Formula	Space group	Theory	Density [g/cm³]	Energy above competing phases [meV/atom]	States at Fermi level [per eV per atom]
Zr$_{3}$Te$_{4}$Se$_{2}$	No. 12	r2SCAN+D4	5.77	8	0.07